r²SCAN+rVV10 gives SnS-structured monolayer SnSiSSe with Si and Se uppermost and Sn and S lowermost (after relaxation of an initially polar structure) (remark: not checked against measurements; another form is lower than the polar one) an armchair-direction cell parameter of 4.683 Å, a lattice constant along the zigzag (ZZ) axis of 3.708 Å, a thickness measured from the bottom atomic plane to the top atomic plane of 2.70 Å, a polar displacement of the metal atoms along the armchair direction of 0.626 Å and a vacuum-to-vacuum electrostatic potential step (top minus bottom) of -0.956 V.